Simulation summary

When a surface Al atom (bonded to 3 O, and to C of the adsorbate; 0.5 Å above the adsorbate-free surface's top heavy atom) beside reacted ZnEt2 (split into C2H5Zn (on O) and C2H5 (on Al)) on clean α-Al2O3(0001) (θ = 0.73 nm⁻²) is calculated with HSE06 ΔSCF on r²SCAN+rVV10 geometries (remark: its lab check passed, but had no case like this; its calibration, in a metal, may not carry over; other products may be lower), the Al 2p3/2 BE (vs. E_vac of the adsorbate-free surface, one-point calibration to experiment) is 77.19 eV.